Computed values

| Formula | System | Functional | Remark | Result |
|---|---|---|---|---|
| β-Si₃N₄(0001) slab capped with 6.0 NH₂/nm² and 6.0 NH/nm² | etch step (*N)2(*NH)SiF + H2O(g) → (*N)2SiF(OH)···*NH2 (H2O adding across the Si-N back bond (to *NH); biaxially strained by -4%), A_cell = 1.38 nm² | transition-state theory on RPBE//r2SCAN+rVV10 | r2SCAN+rVV10 missed its lab check on barriers | log10 of the rate of crossing the barrier in s⁻¹ (from the gas at 1 Torr, per free site, 25 °C) -35.5; log10 of the rate of crossing the barrier in s⁻¹ (from the gas at 1 Torr, per free site, 250 °C) -19.6; log10 of the rate of crossing the barrier in s⁻¹ (from the gas at 1 Torr, per free site, 600 °C) -11.1 |
| clean Si(001)-2×1, with one Ge atom just under the site | reaction SiH2Cl2(g) → SiHCl2* + H* (dissociative adsorption) at the two atoms of one dimer (bare Si and bare Si), 2.36 nm² cell | transition-state theory on r2SCAN+rVV10 | this method missed its lab check on barriers | log10 of the rate of crossing the barrier in s⁻¹ (from the gas at 1 Torr, per free site, 400 °C) 2.7; log10 of the rate of crossing the barrier in s⁻¹ (from the gas at 1 Torr, per free site, 600 °C) 2.4; log10 of the rate of crossing the barrier in s⁻¹ (from the gas at 1 Torr, per free site, 800 °C) 2.3; log10 of the rate of crossing the barrier in s⁻¹ (from the gas at 1 Torr, per free site, 1000 °C) 2.2; log10 of the rate constant of crossing the barrier in s⁻¹ (from the adsorbed state, 400 °C) 10.4; log10 of the rate constant of crossing the barrier in s⁻¹ (from the adsorbed state, 600 °C) 10.7 |
| Si(100)-(2×1), with one F on each dimer atom | etch step F2(g) → F (on a further Si and a further Si) + F (on a further Si), with the surface's Si-Si parted (the first reaction of F2 near the Ge-Si back bond of (*Si)GeF3; once the site has reacted with 2 F2; Ge in place of the reacting Si atom), 1.18 nm² cell | transition-state theory on HSE06-D3(BJ)//r2SCAN+rVV10 | r2SCAN+rVV10 missed its lab check on barriers; another bond may react more easily; the saddle may be that of another motion | log10 of the rate of crossing the barrier in s⁻¹ (from the gas at 1 Torr, per free site, 25 °C) 1.7; log10 of the rate of crossing the barrier in s⁻¹ (from the gas at 1 Torr, per free site, 250 °C) 2.4; log10 of the rate of crossing the barrier in s⁻¹ (from the gas at 1 Torr, per free site, 600 °C) 2.9 |
| α-cristobalite SiO2(101) with 4.9 single silanols per nm² | etch step (*CH2)(*O)2SiF + H2O(g) → (*CH2)(*O)SiF(OH) + *OH (H2O breaking the Si-O back bond; CH2 in place of one of the site's O neighbours), 1.63 nm² cell | transition-state theory on RPBE//r2SCAN+rVV10 | r2SCAN+rVV10 missed its lab check on barriers; a higher saddle may lie on the way | log10 of the rate of crossing the barrier in s⁻¹ (from the gas at 1 Torr, per free site, 25 °C) -24.7; log10 of the rate of crossing the barrier in s⁻¹ (from the gas at 1 Torr, per free site, 250 °C) -13.5; log10 of the rate of crossing the barrier in s⁻¹ (from the gas at 1 Torr, per free site, 600 °C) -7.4; log10 of the rate constant of crossing the barrier in s⁻¹ (from the adsorbed state, 25 °C) -19.1; log10 of the rate constant of crossing the barrier in s⁻¹ (from the adsorbed state, 250 °C) -6.0; log10 of the rate constant of crossing the barrier in s⁻¹ (from the adsorbed state, 600 °C) 0.9 |